Computed values

Compound & Space group & Functional & Remark & Result \\
\hline
junction between Mg$_{0.25}$Zn$_{0.75}$Se and Al$_{0.6875}$In$_{0.3125}$P, strained to Ge (110) & - & HSE06 with spin–orbit coupling & this method failed a lab check: barrier for electrons & conduction band offset E$_{c}$(Al0.6875In0.3125P) − E$_{c}$(Mg0.25Zn0.75Se) -0.000648 eV \\
disilicon dinitride oxide (110) (Cmc2$_{1}$) with a strontium manganite (111) (Pm$\bar{3}$m) overlayer & - & r2SCAN+rVV10 with HSE06 band edges & - & valence band offset E$_{v}$(SrMnO$_{3}$) − E$_{v}$(Si$_{2}$N$_{2}$O) -0.198 eV; conduction band offset E$_{c}$(SrMnO$_{3}$) − E$_{c}$(Si$_{2}$N$_{2}$O) -4.90 eV \\
lanthanum aluminate (110) (Pm$\bar{3}$m)/tungsten disulfide (0001) (P6$_{3}$/mmc) interface & - & r2SCAN+rVV10 & - & W$_{sep}$ 0.401 J/m²; shortest interatomic distance across the interface 2.85 angstrom; potential step due to the interface dipole 0.0186 eV \\
molybdenum diboride (10$\bar{1}$4) (R$\bar{3}$m)/zinc sulfide (100) (F$\bar{4}$3m) interface & - & r2SCAN+rVV10 & this method failed a lab check: work of separation & W$_{sep}$ 1.51 J/m² \\
SrMg$_{2}$N$_{2}$(10$\bar{1}$1) (P$\bar{3}$m1) with a magnesium sulfide (100) (Fm$\bar{3}$m) overlayer & - & r2SCAN+rVV10 with HSE06 band edges & - & valence band offset E$_{v}$(MgS) − E$_{v}$(SrMg$_{2}$N$_{2}$) -1.40 eV; conduction band offset E$_{c}$(MgS) − E$_{c}$(SrMg$_{2}$N$_{2}$) -0.510 eV \\
hafnium oxide (001) (Pbca)/alumina(01$\bar{1}$2) (R$\bar{3}$c) interface & - & r2SCAN+rVV10 & - & W$_{sep}$ 3.03 J/m²; shortest interatomic distance across the interface 1.78 angstrom; potential step due to the interface dipole 1.12 eV \\
diplatinum silicide (112) (I4/mmm) deposited on calcium oxide (100) (Fm$\bar{3}$m), lattice match 2 & - & r2SCAN+rVV10 with HSE06 band edges & this method failed a lab check: a barrier's change between two metals on one substrate & n-SBH 2.18 eV; p-SBH 3.13 eV \\
P63/mmc Zr(10-10) on 4H SiC(11-20) & - & r2SCAN+rVV10 with HSE06 band edges & this method failed a lab check: a barrier's change between two metals on one substrate & n-SBH 1.55 eV; p-SBH 1.59 eV \\
boron nitride (0001) (P6$_{3}$/mmc)/indium arsenide (110) (F$\bar{4}$3m) interface & - & r2SCAN+rVV10 & - & W$_{sep}$ 0.246 J/m²; shortest interatomic distance across the interface 3.39 angstrom; potential step due to the interface dipole -0.246 eV \\
junction between In$_{0.25}$Ga$_{0.75}$As$_{0.1875}$Sb$_{0.8125}$ and Al$_{0.75}$In$_{0.25}$As, strained to In$_{0.625}$Al$_{0.375}$As (001) & - & HSE06 with spin–orbit coupling & - & conduction band offset E$_{c}$(Al0.75In0.25As) − E$_{c}$(In0.25Ga0.75As0.1875Sb0.8125) 0.244 eV; valence band offset E$_{v}$(In0.25Ga0.75As0.1875Sb0.8125) − E$_{v}$(Al0.75In0.25As) 1.03 eV; calculated band gap of In$_{0.25}$Ga$_{0.75}$As$_{0.1875}$Sb$_{0.8125}$ 0.405 eV; calculated band gap of Al0.75In0.25As 1.68 eV \\
actinium(111) (Fm$\bar{3}$m)/potassium antimonide (0001) (P6$_{3}$/mmc) interface & - & r2SCAN+rVV10 & - & shortest interatomic distance across the interface 3.62 angstrom; potential step due to the interface dipole 1.75 eV \\
monolayer PtTe2 on HfN(100) & - & r2SCAN+rVV10 with HSE06 band edges & the sheet didn't stay whole; this method failed a lab check: a barrier's change between two contacts, against spectra & n-SBH 0.712 eV; p-SBH -0.0611 eV \\
barium titanate (110) (P4mm) with an indium(III) selenide (10$\bar{1}$0) (P6$_{1}$) overlayer & - & r2SCAN+rVV10 with HSE06 band edges & - & valence band offset E$_{v}$(In$_{2}$Se$_{3}$) − E$_{v}$(BaTiO$_{3}$) 1.86 eV; conduction band offset E$_{c}$(In$_{2}$Se$_{3}$) − E$_{c}$(BaTiO$_{3}$) 0.445 eV \\
P63/mmc NiSb(10-11) on P63/mmc LaSeF(10-10) & - & r2SCAN+rVV10 & this method failed a lab check: work of separation & W$_{sep}$ 0.526 J/m² \\
Pnnm OsSb2(010) on P21/c LaVO4(001) & - & r2SCAN+rVV10 & - & W$_{sep}$ 0.389 J/m²; shortest interatomic distance across the interface 2.17 angstrom; potential step due to the interface dipole 0.111 eV \\
(21$\bar{3}$0) hexagonal Hf$_{6}$PtSb$_{2}$ surface & #189 & DFT (r2SCAN) & - & γ$_{surf}$ 1.8 J/m² \\